First-principles data

| formula | symmetry | system | functional | surface energy per unit area [J m-2] |
|---|---|---|---|---|
| Be2GaGeSiN5 | P21 | (10-3) facet | r2SCAN | 2.0 |
| Ca3LaHf4O12 | Pm | (001) facet | r2SCAN | 1.3 |